First-principles data

Crystal & Symmetry & Case & Functional & Remark & Result & measured \\
\hline
L10 CoNi & - & - & PBEsol & - & formation energy 0.00 eV per atom & - \\
monoclinic CaO2 & C2/c & (010)-oriented surface, 7.1 Å film & LDA & - & ionization potential 4.47 eV & - \\
monoclinic Ag2CdSiS2Se2 & C2 & Zn at the Ag position, 1 in 8 & r2SCAN & - & lattice constant a 12.73 Å; lattice constant b 5.784 Å; lattice constant c 5.784 Å; mean distance from the doped site to its 4 nearest neighbours 2.430 Å; change in volume per atom -0.004 % & - \\
hexagonal ScZn2 & P63/mmc & - & PBEsol & - & density of states within about 0.4 eV of the Fermi level 0.844 states/eV per atom & - \\
Sc4RuZnGa2 & R-3m & - & PBEsol & without LO-TO splitting & highest zone-center phonon frequency 264 cm⁻¹ & - \\
hexagonal Zr5Sn3P & P63/mcm & Sb at the Sn position, 1 in 12 & BEEF-vdW & doubtful: it includes the strain energy of another functional's geometry & substitution energy -0.43 eV & - \\
hexagonal Ca2Pd6Sb3 & P-62m & (10-10)-oriented surface, 19.7 Å film & r²SCAN+rVV10+SOC & - & work function 3.94 eV & - \\
tetragonal Fe3Co4Pt2Ni & P4mm & neutral Co monovacancy (site 4 of 4), 40-atom cell, from the pure elements & r2SCAN & - & formation energy 1.18 eV & - \\
orthorhombic Hf2TaNbGe2 & Immm & (001)-oriented surface, 22.0 Å film & PBEsol & - & surface energy 2.00 J/m² & - \\
rhombohedral IrCo2AgAl4 & R-3m & (11-20)-oriented surface, 10.4 Å film & HSE06 & doubtful: it includes the strain energy of another functional's geometry & surface energy 1.52 J/m² & - \\
rhombohedral CsRbAuCl & R3m & (11-20)-oriented surface, 7.2 Å film & r²SCAN+D3(BJ) & - & electron affinity 1.48 eV & - \\
HfAs & Cmcm & (001) surface, 4.4 Å film & HSE06 & doubtful & theoretical band gap 0.33 eV & - \\
monoclinic Y5MoWS12 & C2 & - & LDA & - & spin polarisation near the Fermi level 7.93 %; largest spin moment on one atom 0.280 μB & - \\
hexagonal W2Se3Te & P-6m2 & neutral W monovacancy (site 3 of 3), 36-atom cell, from the pure elements & TM & doubtful: it includes the strain energy of another functional's geometry & formation energy 5.03 eV & - \\
hexagonal Ca3Ag3As2Sb & P-62m & (10-10)-oriented surface, 12.5 Å film & PBEsol & - & theoretical band gap 0.00 eV & - \\
SrPdZnSn2 & - & (100) thin film, about 9 Å thick (on the ordered crystal's own axes), with Pt for the outermost Pd & LDA & doubtful & density of states within about 0.2 eV of the Fermi level 0.549 states/eV per atom & - \\
monoclinic Mn4PSb2As & Pm & - & PBEsol+DMFT & - & largest lasting moment of a d shell in the paramagnet 2.170 μB; largest instantaneous moment of a d shell 2.706 μB & - \\
tetragonal FeIr9Rh2 & P4/mmm & Pt at the Rh position, 1 in 8 & r2SCAN & - & lattice constant a 3.831 Å; lattice constant c 11.47 Å; mean distance from the doped site to its 12 nearest neighbours 2.730 Å; change in volume per atom 0.239 % & - \\
kawazulite (Bi2Te2Se) & - & - & HSE06+D3(BJ) & - & theoretical widest gap near the Fermi level 0.494 eV; theoretical gap between filled and empty levels 0.494 eV & band gap = 0.3 eV (n-type) \\
Cs2SCl4Br2 & I4/mmm & Se substituting for Br, 1 in 8 & r²SCANh & - & net spin moment of the cell 1 μB; largest spin moment on one atom 0.486 μB & - \\
trigonal PtAuGa2 & P-3m1 & - & HISS & - & density of states within about 0.4 eV of the Fermi level 0.289 states/eV per atom & - \\
hexagonal UCoAl & P-62m & (10-10)-oriented surface, 11.2 Å film & PBEsol & - & surface energy 2.06 J/m² & - \\
orthorhombic Mg2TiO4 & Pbam & Bi at the Ti position, 1 in 4 & HSE06 & doubtful: it includes the strain energy of another functional's geometry & substitution energy 8.51 eV & - \\
hexagonal Ta3FeS6 & P6322 & Ru at the Fe position, 1 in 4 & PBEsol & - & density of states within about 0.4 eV of the Fermi level 0.355 states/eV per atom; spin polarisation near the Fermi level 1.22 %; net spin moment of the cell 1.623 μB; largest spin moment on one atom 0.415 μB & - \\